the study of a defect (r2SCAN+rVV10, along one configuration coordinate) predicts that the Ge_As defect in orthorhombic Al3AsS3 (C222_1) has a RT width of the acceptor PL band of 0.41 eV and a Huang-Rhys factor of the defect of 13.3.
PBEsol predicts that orthorhombic TiGeSi (Cmcm) has a calculated density of 5.56 g/cc, a ΔE vs. competing phases of 5 meV atom⁻¹ and a N(EF) of 0.25 per eV per atom.
r2SCAN gives triclinic LiHf6Zr10O29N (P1) a net spin moment of 0.0 μB/atom.
r2SCAN+rVV10 predicts that monoclinic Bi2O2(SO4) (C2/c) has a cell volume per atom of 13 A^3/atom.